WC gives 15R-zinc(II) sulfide (space group R3m, No. 160) (remark: doubtful: it includes the strain energy of another functional's geometry) an energy relative to the P63mc (form 1) structure of -0.13 meV/atom.
PBE gives moissanite-6H (carborundum) (started as P63mc (form 2)) (remark: doubtful: it includes the strain energy of another functional's geometry) an energy relative to the P63mc (form 1) structure of -0.03 meV/atom.